Computed values

ZnGaSbTe [Pmm2] by DD-r2SCANH with spin-orbit coupling -> difference between the lowest direct and fundamental band gaps (E_dir − Eg) in DD-r2SCANH 0.07 eV
HgGa2SnP4 [I-4] by DD-r2SCANH with spin-orbit coupling -> difference between the lowest direct and fundamental band gaps (E_dir − Eg) in DD-r2SCANH 0.00 eV
Ba9Hg2Se9 [I4/mmm] by DD-r2SCANH with spin-orbit coupling -> difference between the lowest direct and fundamental band gaps (E_dir − Eg) in DD-r2SCANH 0.86 eV
CaLu2ZrS6 [C2/m] by DD-r2SCANH with spin-orbit coupling -> difference between the lowest direct and fundamental band gaps (E_dir − Eg) in DD-r2SCANH 0.50 eV
bixbyite-type Zr2ON2 [Ibca] by DD-r2SCANH with spin-orbit coupling -> difference between the lowest direct and fundamental band gaps (E_dir − Eg) in DD-r2SCANH 0.16 eV
MoSe2 [P-6m2] by DD-r2SCANH with spin-orbit coupling -> difference between the lowest direct and fundamental band gaps (E_dir − Eg) in DD-r2SCANH 0.03 eV
LiZnSnSbO6 [R3] by DD-r2SCANH with spin-orbit coupling -> difference between the lowest direct and fundamental band gaps (E_dir − Eg) in DD-r2SCANH 0.09 eV
SrGeF6 [R-3] by DD-r2SCANH with spin-orbit coupling -> difference between the lowest direct and fundamental band gaps (E_dir − Eg) in DD-r2SCANH 0.00 eV